Calculated properties

When SrGd2O4 [Pnma, No. 62] is calculated with DFT-r2SCAN, the average partial charge on strontium by Bader partitioning is 1.58 e, the average partial charge on gadolinium by Bader partitioning is 2.09 e and the average partial charge on oxygen by Bader partitioning is -1.44 e.

We ran DFT-r2SCAN on CuGaAl [P4/nmm] and found that its average partial charge on copper by Bader partitioning is -1.73 e, its average partial charge on gallium by Bader partitioning is 0.14 e and its average partial charge on aluminum by Bader partitioning is 1.59 e.

We ran r2SCAN+rVV10 on C6H8CuIN2 [P21/c, No. 14] and found that its average partial charge on nitrogen by Bader partitioning is -1.29 e, its average partial charge on hydrogen by Bader partitioning is 0.05 e, its average partial charge on copper by Bader partitioning is 0.45 e, its average partial charge on carbon by Bader partitioning is 0.36 e and its average partial charge on iodine by Bader partitioning is -0.43 e.

When CaYbZn4 [Imm2, No. 44] is calculated with DFT-r2SCAN, the average partial charge on calcium by Bader partitioning is 1.35 e, the average partial charge on ytterbium by Bader partitioning is 1.33 e and the average partial charge on zinc by Bader partitioning is -0.67 e.

We ran DFT-r2SCAN on Mg15Ti [P-6m2, No. 187] and found that its average partial charge on magnesium by Bader partitioning is 0.35 e and its average partial charge on titanium by Bader partitioning is -5.12 e.

When TaAl [Cmmm, No. 65] is calculated with DFT-r2SCAN, the average partial charge on tantalum by Bader partitioning is -0.30 e and the average partial charge on aluminum by Bader partitioning is 0.30 e.

We ran r2SCAN+rVV10 on CeVSb3 [Pbcm] and found that its average partial charge on cerium by Bader partitioning is 1.46 e, its average partial charge on vanadium by Bader partitioning is 0.83 e and its average partial charge on antimony by Bader partitioning is -0.76 e.

We ran DFT-r2SCAN on LaSe2F [P-1] and found that its average partial charge on lanthanum by Bader partitioning is 2.06 e, its average partial charge on selenium by Bader partitioning is -0.63 e and its average partial charge on fluorine by Bader partitioning is -0.81 e.